Simulation summary

We ran DFT-HSE06 on LuAg6O8Cl in Fm-3m, No. 225 and found that its computed E_gap is 0.00 eV.

We ran r2SCAN+rVV10 on CrPSe3 in P-1 and found that its μ_0M is 0.32 T.